Simulation summary

At the DD-PBE0 level, an O vacancy holding one H in amorphous In-Ga-Zn oxide (In:Ga:Zn = 1:2:1) (24 sampled sites that can trap electrons, Fermi level at the conduction band minimum) (remark: a learned potential made the glass; not checked against measurements) shows a site fraction with stable q = +1 of 71 % and a site fraction with stable q = -1 of 29 %.
At the DD-PBE0 level, an O vacancy holding one H in amorphous In-Sn-Zn oxide (In:Sn:Zn = 3:1:2) (11 sampled sites that can trap electrons, Fermi level at the conduction band minimum) (remark: a learned potential made the glass; not checked against measurements) shows a site fraction with stable q = +1 of 100 %.
According to DD-PBE0, one H atom captured in an O vacancy in a-InGaZnO_x (In:Ga:Zn = 1:4:1) (over 24 sampled electron-trap-capable sites, EC − EF = 0 eV) (remark: a learned potential made the glass; not checked against measurements) has a site fraction with stable q = +1 of 58 % and a site fraction with stable q = -1 of 42 %.
According to HSE06 (relaxed in HSE06), an O vacancy holding one H in amorphous Ga2O3 (23 sampled sites that can trap electrons, Fermi level at the conduction band minimum) (remark: a learned potential made the glass; not checked against measurements) has a site fraction with stable q = +1 of 52 % and a site fraction with stable q = -1 of 48 %.
At the HSE06 (relaxed in HSE06) level, one H atom captured in an O vacancy in a-InGaZnO_x (In:Ga:Zn = 2:1:2) (over 19 sampled electron-trap-capable sites, EC − EF = 0 eV) (remark: a learned potential made the glass; not checked against measurements) shows a site fraction with stable q = +1 of 100 %.
At the r2SCAN level, an O vacancy holding one H in amorphous Ga-Zn oxide (Ga:Zn = 1:5) (over 21 sampled electron-trap-capable sites, EC − EF = 0 eV) (remark: a learned potential made the glass; not checked against measurements) shows a site fraction with stable q = +1 of 100 %.
At the HISS level, an O vacancy holding one H in amorphous In-Ga oxide (In:Ga = 2:1) (17 sampled sites that can trap electrons, Fermi level at the conduction band minimum) (remark: a learned potential made the glass; not checked against measurements) shows a site fraction with stable q = +1 of 100 %.
According to HSE06, an O vacancy holding one H in amorphous In-Zn oxide (In:Zn = 1:3) (over 21 sampled electron-trap-capable sites, EC − EF = 0 eV) (remark: a learned potential made the glass; not checked against measurements) has a site fraction with stable q = +1 of 100 %.
According to HSE06 (relaxed in HSE06), interstitial H in amorphous In-Ga oxide (In:Ga = 3:1) (29 sampled sites that can trap electrons, Fermi level at the conduction band minimum) (remark: a learned potential made the glass) has a site fraction with stable q = +1 of 100 %.
At the DD-PBE0 level, H_O in low-density a-InGaZnO4 (5.24 g/cm³) (over 24 sampled electron-trap-capable sites, EC − EF = 0 eV) (remark: a learned potential made the glass; not checked against measurements) shows a site fraction with stable q = +1 of 54 % and a site fraction with stable q = -1 of 46 %.
According to DD-PBE0, interstitial H in amorphous In2O3 (28 sampled sites that can trap electrons, Fermi level at the conduction band minimum) (remark: a learned potential made the glass) has a site fraction with stable q = +1 of 100 %.
According to HSE06 (relaxed in HSE06), H_i in a-In-Ga-Zn-O (In:Ga:Zn = 3:1:2) (over 24 sampled electron-trap-capable sites, EC − EF = 0 eV) (remark: a learned potential made the glass) has a site fraction with stable q = +1 of 100 %.
At the DD-PBE0 level, H_i in a-In-Ga-Zn-O (In:Ga:Zn = 5:1:3) (over 24 sampled electron-trap-capable sites, EC − EF = 0 eV) (remark: a learned potential made the glass) shows a site fraction with stable q = +1 of 100 %.
According to HSE06, interstitial H in amorphous In-Zn-O with an In/Zn atomic ratio of 1/5 (over 24 sampled electron-trap-capable sites, EC − EF = 0 eV) (remark: a learned potential made the glass) has a site fraction with stable q = +1 of 100 %.